DFT results

the Al<sub>2</sub>NiCo(110) surface (space group P4/mmm, tetragonal) (8.2 Å film) was studied in DFT (PBE), where its DOS near E<sub>F</sub> (about ±0.2 eV) equals 0.541 states/eV per atom, its degree of spin polarisation around E<sub>F</sub> equals 8.40 % and its largest local spin magnetic moment μ<sub>spin</sub> equals 0.360 Bohr magnetons.
The (100) surface of Cu3Al4 (space group C2/m) (8.7 Å film) was studied in DFT (r2SCAN) (remark: doubtful), where its DOS near E<sub>F</sub> (about ±0.2 eV) equals 0.368 states/eV per atom.
Within DFT (PBE), WC-type VC is found to have a DOS near E<sub>F</sub> (about ±0.2 eV) of 0.912 states/eV per atom, an average band velocity magnitude at E<sub>F</sub> of 2.522 10⁵ m/s, a degree of spin polarisation around E<sub>F</sub> of -9.10 % and a largest local spin magnetic moment μ<sub>spin</sub> of 0.388 Bohr magnetons.
the Sn<sub>2</sub>AuPd<sub>2</sub>Ag(10-10) surface (space group P-3m1, trigonal) (4.0 Å film) was studied in DFT (PBEsol), where its DOS near E<sub>F</sub> (about ±0.2 eV) equals 0.481 states/eV per atom.
A (10-10) film of Zn (about 11 Å thick) was studied in rev-vdW-DF2, where its DOS near E<sub>F</sub> (about ±0.2 eV) equals 0.278 states/eV per atom.
A thin (001)-oriented layer of IrBa<sub>2</sub>O<sub>4</sub> (about 13 Å thick (on the ordered crystal's own axes)) was studied in DFT (LDA), where its DOS near E<sub>F</sub> (about ±0.2 eV) equals 0.493 states/eV per atom.
Within DFT (LDA), the (10-10) surface of Nb2N3 (space group P-3m1) (5.2 Å film) (remark: doubtful) is found to have a DOS near E<sub>F</sub> (about ±0.2 eV) of 0.181 states/eV per atom.
the α-ThSi2-type LaSi<sub>2</sub>(100) surface (10.7 Å film) was studied in DFT (LDA), where its DOS near E<sub>F</sub> (about ±0.2 eV) equals 0.535 states/eV per atom.
the Ge<sub>3</sub>C(11-20) surface (space group P-6m2, hexagonal) (9.0 Å film) was studied in DFT (PBE), where its DOS near E<sub>F</sub> (about ±0.2 eV) equals 0.136 states/eV per atom.
Within rev-vdW-DF2, the CsCl-type CoHf(110) surface (13.2 Å film) (remark: not the ground state) is found to have a DOS near E<sub>F</sub> (about ±0.2 eV) of 0.838 states/eV per atom, a degree of spin polarisation around E<sub>F</sub> of 2.71 % and a largest local spin magnetic moment μ<sub>spin</sub> of 0.583 Bohr magnetons.
Within DFT (PBEsol), the IrMn<sub>3</sub>(0001) surface (space group P6<sub>3</sub>/mmc, hexagonal) (4.0 Å film) (remark: doubtful) is found to have a DOS near E<sub>F</sub> (about ±0.2 eV) of 1.107 states/eV per atom.
the Pb<sub>7</sub>La<sub>3</sub>(100) surface (space group Cmmm, orthorhombic) (9.5 Å film) was studied in PBE+rVV10L (remark: doubtful), where its DOS near E<sub>F</sub> (about ±0.2 eV) equals 0.610 states/eV per atom.
the Si<sub>3</sub>CGe<sub>2</sub>(11-20) surface (space group P3m1, trigonal) (7.3 Å film) was studied in DFT (LDA), where its DOS near E<sub>F</sub> (about ±0.2 eV) equals 0.229 states/eV per atom.
Within DFT (PBE), Ni2PAs (space group P-6m2) is found to have a DOS near E<sub>F</sub> (about ±0.2 eV) of 0.495 states/eV per atom and an average band velocity magnitude at E<sub>F</sub> of 5.572 10⁵ m/s.
Within LDA (VWN), a thin (100)-oriented layer of BiIn (about 10 Å thick, with As for the outermost Bi) is found to have a DOS near E<sub>F</sub> (about ±0.2 eV) of 0.305 states/eV per atom.
MoSi (space group P2<sub>1</sub>3, cubic) was studied in DFT (LDA), where its DOS near E<sub>F</sub> (about ±0.2 eV) equals 0.662 states/eV per atom.
The (001) surface of RuAs (space group Pnma) (12.7 Å film) was studied in DFT (r2SCAN), where its DOS near E<sub>F</sub> (about ±0.2 eV) equals 0.675 states/eV per atom.
A thin (100)-oriented layer of MoSi<sub>2</sub> (about 8 Å thick) was studied in DFT (PBEsol), where its DOS near E<sub>F</sub> (about ±0.2 eV) equals 0.575 states/eV per atom.
the rock-salt LaSb(001) surface (space group Fm-3m, cubic) (16.1 Å film) was studied in DFT (PBEsol), where its DOS near E<sub>F</sub> (about ±0.2 eV) equals 0.117 states/eV per atom.
Within DFT (PBE), the ordered W<sub>0.5</sub>Mo<sub>0.5</sub>(100) surface (space group Cmmm, orthorhombic) (7.9 Å film) is found to have a DOS near E<sub>F</sub> (about ±0.2 eV) of 1.343 states/eV per atom.
AgAu<sub>4</sub> (space group Immm, orthorhombic) was studied in DFT (PBE), where its DOS near E<sub>F</sub> (about ±0.2 eV) equals 0.260 states/eV per atom.
The (001) surface of Ta2NbGe3Si3 (space group C2) (13.4 Å film) was studied in DFT (PBE), where its DOS near E<sub>F</sub> (about ±0.2 eV) equals 0.653 states/eV per atom.
the cubic ZrN(110) surface (6.4 Å film) was studied in DFT (PBEsol), where its DOS near E<sub>F</sub> (about ±0.2 eV) equals 0.461 states/eV per atom.
Within rev-vdW-DF2, the monoclinic NbTe<sub>2</sub>(010) surface (3.6 Å film) is found to have a DOS near E<sub>F</sub> (about ±0.2 eV) of 0.893 states/eV per atom.